B atom dissolved interstitially in amorphous ZrB2, relaxation started from the biggest holes in the network, averaged over sites by r²SCAN (remark: a learned potential made the glass) -> net Bader charge on B in the relaxed resting position -0.77 e, volume assigned to boron at rest by Bader partitioning of the charge density 10.0 Å^3, m_B at the local minimum 0 Bohr magnetons, nearest-neighbor distance of B in the relaxed structure 1.73 angstrom
wurtzite AlN [P63mc], B on Al's site next to Si on Al's site, charge -1, atom: B with 3 N at 1.66 to 1.68 Å and 2 Al at 2.19 to 2.21 Å, part of the defect by r²SCAN -> ground-state q_Bader(B) 0.78 e
one additional B atom incorporated in an amorphous Ru50Ta50 matrix, in one cell, at the most stable site, with nearby atoms Ru 2.08, Ru 2.14, Ru 2.18, Ta 2.31, Ru 2.50, Ta 2.59, Ta 2.61, Ta 2.67 Å away by r²SCAN (remark: a learned potential made the glass) -> B Bader charge -0.59 e, approximate V̄_B per atom 4.9 Å^3, largest shift in a host atom's position (one ruthenium atom) 0.22 angstrom